Simulation summary

crystal; symmetry; method; remark; result
BrO2U; Cmcm; r2SCAN+rVV10; -; "highest phonon frequency 780 cm-1; highest longitudinal phonon frequency at gamma 776 cm-1"
FeMgO6Sn2; P1; r2SCAN+U; -; "highest phonon frequency 664 cm-1; highest longitudinal phonon frequency at gamma 659 cm-1; mean phonon frequency 362 cm-1; Debye temperature of the mean phonon frequency 694 K; widest phonon gap 0 cm-1; zero point energy 67.3 meV/atom"
HoInPt2; P63/mmc; r2SCAN; -; "highest phonon frequency 184 cm-1; mean phonon frequency 105 cm-1; Debye temperature of the mean phonon frequency 201 K; widest phonon gap 40 cm-1; zero point energy 19.4 meV/atom; isochoric specific heat at 298 K 0.145 J/(g K)"
SrGe7P12; R-3; r2SCAN; -; "highest phonon frequency 444 cm-1; mean phonon frequency 242 cm-1; Debye temperature of the mean phonon frequency 465 K; widest phonon gap 33 cm-1; zero point energy 45.0 meV/atom; isochoric specific heat at 298 K 0.451 J/(g K)"
B6Ba7O18Zr; R-3; r2SCAN; -; "highest phonon frequency 1350 cm-1; highest longitudinal phonon frequency at gamma 1350 cm-1; mean phonon frequency 442 cm-1; Debye temperature of the mean phonon frequency 847 K; widest phonon gap 185 cm-1; zero point energy 82.2 meV/atom"
B-O5Ta2; -; r2SCAN; -; "highest phonon frequency 986 cm-1; highest longitudinal phonon frequency at gamma 986 cm-1; mean phonon frequency 382 cm-1; Debye temperature of the mean phonon frequency 733 K; widest phonon gap 0 cm-1; zero point energy 71.1 meV/atom"
As2Mg3; Ia-3; r2SCAN; -; "highest phonon frequency 337 cm-1; mean phonon frequency 197 cm-1; Debye temperature of the mean phonon frequency 378 K; widest phonon gap 0 cm-1; zero point energy 36.6 meV/atom; isochoric specific heat at 298 K 0.514 J/(g K)"
Mn3WO6; R3; r2SCAN+U; -; "highest phonon frequency 776 cm-1; highest longitudinal phonon frequency at gamma 776 cm-1; mean phonon frequency 328 cm-1; Debye temperature of the mean phonon frequency 629 K; widest phonon gap 51 cm-1; zero point energy 61.0 meV/atom"
BiFeO3; C2/c; r2SCAN+U; -; "highest phonon frequency 646 cm-1; mean phonon frequency 297 cm-1; Debye temperature of the mean phonon frequency 570 K; widest phonon gap 0 cm-1; zero point energy 55.3 meV/atom; isochoric specific heat at 298 K 0.327 J/(g K)"
BiO7Sr4; P21; r2SCAN; -; "highest phonon frequency 630 cm-1; highest longitudinal phonon frequency at gamma 624 cm-1; mean phonon frequency 253 cm-1; Debye temperature of the mean phonon frequency 486 K; widest phonon gap 22 cm-1; zero point energy 47.1 meV/atom"
MgO8P2SrV; P-1; r2SCAN+U; -; "highest phonon frequency 1174 cm-1; highest longitudinal phonon frequency at gamma 1174 cm-1; mean phonon frequency 468 cm-1; Debye temperature of the mean phonon frequency 897 K; widest phonon gap 276 cm-1; zero point energy 87.0 meV/atom"
S4SnTi; C2/m; r2SCAN+rVV10; "has imaginary modes; may be too low, without LO-TO splitting"; highest phonon frequency 381 cm-1